DFT results

According to r2SCAN, the (201) surface of Y3ScO6 (Ia-3) (terminated by Y over YO2) has an E_surf of 1.89 J m-2.
According to r2SCAN+rVV10, the (010) surface of MgHg2Te3 (Cc) (terminated by MgHgTe2 over Hg2Te2) has an E_surf of 0.36 J m-2.
According to r2SCAN, the (101) surface of LaCoSb2 (P4/nmm) (terminated by Sb over CoSb) has an E_surf of 0.79 J m-2.
According to r2SCAN, the (010) surface of TaNb5 (Cmmm) (terminated by 2 Nb over TaNb) has an E_surf of 2.42 J m-2.